When Pd5AgGe2 (Immm, #71) is calculated with r²SCAN, the mean Bader basin volume (Pd) is 16.4 Å³, the mean Bader basin volume (Ag) is 17.3 Å³ and the mean Bader basin volume (Ge) is 13.3 Å³.
We ran r²SCAN+rVV10 on C23H24Cl2CoN5O2P (P1, #1) and found that its mean Bader basin volume (N) is 12.5 Å³, its mean Bader basin volume (H) is 6.2 Å³, its mean Bader basin volume (Co) is 11.3 Å³, its mean Bader basin volume (C) is 10.8 Å³, its mean Bader basin volume (P) is 4.3 Å³ and its mean Bader basin volume (O) is 18.6 Å³.
We ran r²SCAN on BaYb2Mo4O16 (C2/c) and found that its mean Bader basin volume (Ba) is 24.6 Å³, its mean Bader basin volume (Yb) is 11.9 Å³, its mean Bader basin volume (Mo) is 9.6 Å³ and its mean Bader basin volume (O) is 14.1 Å³.
We ran r²SCAN on KMgGaF6 (Imma) and found that its mean Bader basin volume (K) is 24.1 Å³, its mean Bader basin volume (Mg) is 4.4 Å³, its mean Bader basin volume (Ga) is 6.3 Å³ and its mean Bader basin volume (F) is 15.4 Å³.
When MoFeP2 (P6_3/mmc, #194) is calculated with r²SCAN, the mean Bader basin volume (Mo) is 13.4 Å³, the mean Bader basin volume (Fe) is 9.7 Å³ and the mean Bader basin volume (P) is 15.3 Å³.
We ran r²SCAN on Ti6TaCo5 (Immm, #71) and found that its mean Bader basin volume (Ti) is 10.2 Å³, its mean Bader basin volume (Ta) is 20.2 Å³ and its mean Bader basin volume (Co) is 17.1 Å³.
We ran r²SCAN on FeNi8B2 (C2/m, #12) and found that its mean Bader basin volume (Fe) is 10.4 Å³, its mean Bader basin volume (Ni) is 10.5 Å³ and its mean Bader basin volume (B) is 7.1 Å³.
When LaIrZn (Pnma, #62) is calculated with r²SCAN, the mean Bader basin volume (La) is 20.7 Å³, the mean Bader basin volume (Ir) is 26.1 Å³ and the mean Bader basin volume (Zn) is 15.3 Å³.
When TlCaCuCl4 (P2_1/m, #11) is calculated with r²SCAN+rVV10, the mean Bader basin volume (Tl) is 30.6 Å³, the mean Bader basin volume (Ca) is 13.4 Å³, the mean Bader basin volume (Cu) is 13.3 Å³ and the mean Bader basin volume (Cl) is 28.6 Å³.
When BaSr2RhIn (P4/mmm, #123) is calculated with r²SCAN, the mean Bader basin volume (Ba) is 41.8 Å³, the mean Bader basin volume (Sr) is 25.1 Å³, the mean Bader basin volume (Rh) is 36.4 Å³ and the mean Bader basin volume (In) is 47.6 Å³.
We ran r²SCAN on Ra4Au (Pm-3m, #221) and found that its mean Bader basin volume (Ra) is 65.1 Å³ and its mean Bader basin volume (Au) is 49.2 Å³.
When Nd6Mg23C (Fm-3m, #225) is calculated with r²SCAN, the mean Bader basin volume (Nd) is 26.6 Å³, the mean Bader basin volume (Mg) is 24.5 Å³ and the mean Bader basin volume (C) is 20.2 Å³.
We ran r²SCAN on Rb2CdHf3O8 (R3m, #160) and found that its mean Bader basin volume (Rb) is 27.4 Å³, its mean Bader basin volume (Cd) is 15.4 Å³, its mean Bader basin volume (Hf) is 10.3 Å³ and its mean Bader basin volume (O) is 16.4 Å³.
When C6H8Cl3NO (P2_1/c, #14) is calculated with r²SCAN+rVV10, the mean Bader basin volume (C) is 10.0 Å³, the mean Bader basin volume (H) is 3.8 Å³, the mean Bader basin volume (O) is 20.3 Å³, the mean Bader basin volume (N) is 13.8 Å³ and the mean Bader basin volume (Cl) is 32.1 Å³.
When Sc5Rh2 (Ibam, #72) is calculated with r²SCAN, the mean Bader basin volume (Sc) is 13.1 Å³ and the mean Bader basin volume (Rh) is 37.7 Å³.
We ran r²SCAN+rVV10 on Fe2VSe4 (Cm, #8) and found that its mean Bader basin volume (Fe) is 11.7 Å³, its mean Bader basin volume (V) is 10.7 Å³ and its mean Bader basin volume (Se) is 28.4 Å³.
When Sc2Mg5In (Amm2, #38) is calculated with r²SCAN, the mean Bader basin volume (Sc) is 16.8 Å³, the mean Bader basin volume (Mg) is 15.9 Å³ and the mean Bader basin volume (In) is 47.5 Å³.
We ran r²SCAN on Sc2TiInN (P4/mmm, #123) and found that its mean Bader basin volume (Sc) is 11.4 Å³, its mean Bader basin volume (Ti) is 13.3 Å³, its mean Bader basin volume (In) is 33.7 Å³ and its mean Bader basin volume (N) is 13.9 Å³.
We ran r²SCAN+rVV10 on Cs3NbBr7 (Cm) and found that its mean Bader basin volume (Cs) is 39.4 Å³, its mean Bader basin volume (Nb) is 13.4 Å³ and its mean Bader basin volume (Br) is 39.5 Å³.
We ran r²SCAN on Sc2Ni5B4 (C2) and found that its mean Bader basin volume (Sc) is 10.1 Å³, its mean Bader basin volume (Ni) is 11.8 Å³ and its mean Bader basin volume (B) is 8.8 Å³.
When Sr3Sc2HfAs6 (C2/m, #12) is calculated with r²SCAN+rVV10, the mean Bader basin volume (Sr) is 19.1 Å³, the mean Bader basin volume (Sc) is 11.5 Å³, the mean Bader basin volume (Hf) is 14.6 Å³ and the mean Bader basin volume (As) is 33.9 Å³.
When CsNpSe2F (P2_1/m, #11) is calculated with r²SCAN+rVV10, the mean Bader basin volume (Cs) is 38.2 Å³, the mean Bader basin volume (Np) is 20.0 Å³, the mean Bader basin volume (Se) is 40.1 Å³ and the mean Bader basin volume (F) is 17.3 Å³.
When Ba6IrPt2Au (R3, #146) is calculated with r²SCAN, the mean Bader basin volume (Ba) is 35.6 Å³, the mean Bader basin volume (Ir) is 44.5 Å³, the mean Bader basin volume (Pt) is 44.5 Å³ and the mean Bader basin volume (Au) is 47.8 Å³.
We ran r²SCAN+rVV10 on Tl3Pm2YSe6 (C2/m, #12) and found that its mean Bader basin volume (Tl) is 30.8 Å³, its mean Bader basin volume (Pm) is 19.3 Å³, its mean Bader basin volume (Y) is 15.4 Å³ and its mean Bader basin volume (Se) is 34.5 Å³.
We ran r²SCAN on ordered Hf4.5Ti0.5In (P4/mmm, #123) and found that its mean Bader basin volume (Hf) is 21.0 Å³, its mean Bader basin volume (Ti) is 14.8 Å³ and its mean Bader basin volume (In) is 26.6 Å³.
When PaC2 (I4/mmm) is calculated with r²SCAN, the mean Bader basin volume (Pa) is 17.4 Å³ and the mean Bader basin volume (C) is 11.3 Å³.
We ran r²SCAN+rVV10 on K3Ba2NpS6 (C2/m) and found that its mean Bader basin volume (K) is 22.3 Å³, its mean Bader basin volume (Ba) is 27.5 Å³, its mean Bader basin volume (Np) is 18.5 Å³ and its mean Bader basin volume (S) is 36.3 Å³.
We ran r²SCAN on HfPd2Zn3 (P6/mmm, #191) and found that its mean Bader basin volume (Hf) is 16.3 Å³, its mean Bader basin volume (Pd) is 18.3 Å³ and its mean Bader basin volume (Zn) is 13.7 Å³.
We ran r²SCAN on Zr3TaV8 (R3m, #160) and found that its mean Bader basin volume (Zr) is 16.2 Å³, its mean Bader basin volume (Ta) is 20.6 Å³ and its mean Bader basin volume (V) is 16.0 Å³.
We ran r²SCAN on Bi2MgMnS4Cl2 (C2/m, #12) and found that its mean Bader basin volume (Bi) is 23.0 Å³, its mean Bader basin volume (Mg) is 5.8 Å³, its mean Bader basin volume (Mn) is 11.6 Å³, its mean Bader basin volume (S) is 26.1 Å³ and its mean Bader basin volume (Cl) is 30.6 Å³.
We ran r²SCAN on RbBeVO4 (Pna21) and found that its mean Bader basin volume (Rb) is 26.4 Å³, its mean Bader basin volume (Be) is 1.4 Å³, its mean Bader basin volume (V) is 7.5 Å³ and its mean Bader basin volume (O) is 16.8 Å³.
When Fe3Ir8 (C2/m) is calculated with r²SCAN, the mean Bader basin volume (Fe) is 9.2 Å³ and the mean Bader basin volume (Ir) is 15.4 Å³.